PrH2(111)/AcH2(110) | r2SCAN+rVV10 | interface separation energy: 0.78 J m⁻² | minimum atom–atom distance between film and substrate: 2.47 Å | contact potential difference Φ(PrH2) − Φ(AcH2): 1.08 eV
cubic ZnS(110)/Cu3VSe4(110) | r2SCAN+rVV10 | interface separation energy: 0.76 J m⁻² | minimum atom–atom distance between film and substrate: 2.19 Å | dipole potential step across the interface: 0.27 eV
P-1 In4Sn3O12(01-1) on Fm-3m ZrO2(111) | r2SCAN+rVV10 | interface separation energy: 2.33 J m⁻² | minimum atom–atom distance between film and substrate: 2.05 Å | dipole potential step across the interface: -0.04 eV
P-31m Ta2N(10-10) on I4/mcm Hf2Si(101) | r2SCAN+rVV10 | interface separation energy: 4.08 J m⁻² | minimum atom–atom distance between film and substrate: 2.20 Å | contact potential difference Φ(Ta2N) − Φ(Hf2Si): 0.73 eV
InAs(110)/InGaSb2(100) [zincblende (110)] | r2SCAN+rVV10 | interface separation work (W_sep): 1.27 J m⁻² | d_min across the interface: 2.48 Å | potential energy step across the interfacial dipole layer: 0.03 eV
In(101)/Ta3N5(110) | r2SCAN+rVV10 (remark: this method failed a lab check: work of separation) | interface separation energy: 0.88 J m⁻²
PtAs2(110)/LiAlGe(110) | r2SCAN+rVV10 | interface separation energy: 1.96 J m⁻² | minimum atom–atom distance between film and substrate: 2.47 Å | dipole potential step across the interface: 1.11 eV
ScAl3N4(010) [wurtzite (11-20)]/Al5C3N(0001) | r2SCAN+rVV10 | interface separation energy: 1.49 J m⁻² | minimum atom–atom distance between film and substrate: 1.90 Å | dipole potential step across the interface: 0.13 eV